Computed values

Ge2Sb2Se3S2 (space group Cm) / MACE-MPA-0 (machine-learned potential) / largest normal-mode wavenumber at the simulation cell's Brillouin-zone center: 250.1 1/cm
Ti$_3$GeO$_8$ (space group P3m1) / PBEsol / largest normal-mode wavenumber at the simulation cell's Brillouin-zone center: 1015 1/cm
NbSTe (space group R3m) / PBE+D3(BJ) / largest normal-mode wavenumber at the simulation cell's Brillouin-zone center: 348.6 1/cm
ScIn$_2$AlN$_4$ (space group Pmmm) / PBEsol / largest normal-mode wavenumber at the simulation cell's Brillouin-zone center: 624.8 1/cm
diamond cubic elemental silicon (space group Fd$\bar{3}$m) / SCAN / largest normal-mode wavenumber at the simulation cell's Brillouin-zone center: 521.2 1/cm
Nb$_6$AlAu (space group Pm$\bar{3}$) / LDA / largest normal-mode wavenumber at the simulation cell's Brillouin-zone center: 289.5 1/cm
Li₄Sr₃PbN₄ (space group No. 121) / PET-OMat-S (machine-learned potential) / largest normal-mode wavenumber at the simulation cell's Brillouin-zone center: 633.3 1/cm
Rb$_2$Cu$_2$Ti$_2$P$_3$N (space group Fmm2) / MACE-MPA-0 (machine-learned potential) / largest normal-mode wavenumber at the simulation cell's Brillouin-zone center: 537.0 1/cm
Al$_2$PAs (space group P3m1) / SevenNet-0 (machine-learned potential) / largest normal-mode wavenumber at the simulation cell's Brillouin-zone center: 379.4 1/cm
HfTiO4 (space group I41/a) / PBEsol / largest normal-mode wavenumber at the simulation cell's Brillouin-zone center: 773.7 1/cm
TaSbNbVO$_{10}$ (space group Pm) / PET-MAD-S 1.6 (machine-learned potential) / largest normal-mode wavenumber at the simulation cell's Brillouin-zone center: 980.0 1/cm
Li$_2$NaAgS$_2$ (space group P$\bar{4}$m2) / SevenNet-0 (machine-learned potential) / largest normal-mode wavenumber at the simulation cell's Brillouin-zone center: 304.6 1/cm / ΔH$_{mix}$ relative to LiAgS (F$\bar{4}$3m) and LiNaS (F$\bar{4}$3m): -11.23 meV/atom
CuAu-ordered InGaP$_2$ (space group P$\bar{4}$m2) / LDA / largest normal-mode wavenumber at the simulation cell's Brillouin-zone center: 348.5 1/cm / ΔH$_{mix}$ relative to InP (F$\bar{4}$3m) and GaP (F$\bar{4}$3m): 19.25 meV/atom / G$_{VRH}$: 42.67 GPa / Young's modulus (Voigt–Reuss–Hill average): 108.5 GPa / Hill-averaged Poisson ratio: 0.272 / longitudinal acoustic velocity (polycrystalline average): 5.435 km s⁻¹
BST 50/50 (space group Fm$\bar{3}$m) / PBEsol / largest normal-mode wavenumber at the simulation cell's Brillouin-zone center: 780.5 1/cm
BaSrZrSnO$_6$ (space group Pmmm) / MACE-MPA-0 (machine-learned potential) / largest normal-mode wavenumber at the simulation cell's Brillouin-zone center: 717.5 1/cm
tungsten(IV) sulfide (space group Cm) / PBE+D3(BJ) / largest normal-mode wavenumber at the simulation cell's Brillouin-zone center: 431.3 1/cm